Zn4Cu2Pt (space group I4/mmm) by r2SCAN → ε_2 at 0.5 eV excluding the intraband (Drude) term 56, ε_2 at 0.75 eV excluding the intraband (Drude) term 66, ε_2 at 1 eV excluding the intraband (Drude) term 38, ε_2 at 1.25 eV excluding the intraband (Drude) term 26, ε_2 at 1.5 eV excluding the intraband (Drude) term 30, ε_2 at 2 eV excluding the intraband (Drude) term 18
HfLa4N5 (space group I4) by r2SCAN → ε_2 at 3 eV excluding the intraband (Drude) term 3.9, ε_2 at 5 eV excluding the intraband (Drude) term 7.7
Tm2Te5 (space group Cmcm) by r²SCAN+rVV10 → ε_2 at 3 eV excluding the intraband (Drude) term 8.2, ε_2 at 5 eV excluding the intraband (Drude) term 12
SnPd2BaS4 (space group I-42m) by r2SCAN → ε_2 at 0.5 eV excluding the intraband (Drude) term 30, ε_2 at 0.75 eV excluding the intraband (Drude) term 17, ε_2 at 1 eV excluding the intraband (Drude) term 7.4, ε_2 at 1.25 eV excluding the intraband (Drude) term 6.1, ε_2 at 1.5 eV excluding the intraband (Drude) term 10, ε_2 at 2 eV excluding the intraband (Drude) term 6.5
ZnRhMg2Ba (space group P4/mmm) by r2SCAN → ε_2 at 3 eV excluding the intraband (Drude) term 10, ε_2 at 5 eV excluding the intraband (Drude) term 4.5
RuFe3Hf2 (space group P63/mmc) by r2SCAN → ε_2 at 0.5 eV excluding the intraband (Drude) term 65, ε_2 at 0.75 eV excluding the intraband (Drude) term 50, ε_2 at 1 eV excluding the intraband (Drude) term 40, ε_2 at 1.25 eV excluding the intraband (Drude) term 36, ε_2 at 1.5 eV excluding the intraband (Drude) term 36, ε_2 at 2 eV excluding the intraband (Drude) term 30
Zn5Y6Ge (space group Cmmm) by r2SCAN → ε_2 at 0.5 eV excluding the intraband (Drude) term 33, ε_2 at 0.75 eV excluding the intraband (Drude) term 13, ε_2 at 1 eV excluding the intraband (Drude) term 14, ε_2 at 1.25 eV excluding the intraband (Drude) term 23, ε_2 at 1.5 eV excluding the intraband (Drude) term 27, ε_2 at 2 eV excluding the intraband (Drude) term 22
Zn2La3Si2 (space group C2/m) by r2SCAN → ε_2 at 0.5 eV excluding the intraband (Drude) term 52, ε_2 at 0.75 eV excluding the intraband (Drude) term 31, ε_2 at 1 eV excluding the intraband (Drude) term 22, ε_2 at 1.25 eV excluding the intraband (Drude) term 22, ε_2 at 1.5 eV excluding the intraband (Drude) term 22, ε_2 at 2 eV excluding the intraband (Drude) term 19
SnAl7Sr2 (space group P-4m2) by r2SCAN → ε_2 at 3 eV excluding the intraband (Drude) term 19, ε_2 at 5 eV excluding the intraband (Drude) term 3.9
ordered EuCd0.5Zn0.5 (space group P4/mmm) by r2SCAN → ε_2 at 3 eV excluding the intraband (Drude) term 9.5, ε_2 at 5 eV excluding the intraband (Drude) term 4.0
SnMgSc4C2 (space group P-6m2) by r2SCAN → ε_2 at 3 eV excluding the intraband (Drude) term 8.4, ε_2 at 5 eV excluding the intraband (Drude) term 5.9
MgPd9Bi2 (space group P4/mmm) by r2SCAN → ε_2 at 0.5 eV excluding the intraband (Drude) term 44, ε_2 at 0.75 eV excluding the intraband (Drude) term 59, ε_2 at 1 eV excluding the intraband (Drude) term 56, ε_2 at 1.25 eV excluding the intraband (Drude) term 42, ε_2 at 1.5 eV excluding the intraband (Drude) term 41, ε_2 at 2 eV excluding the intraband (Drude) term 36